Computed values

cubic SrClI (space group F-43m) by PBEsol => theoretical band gap E_g 4.09 eV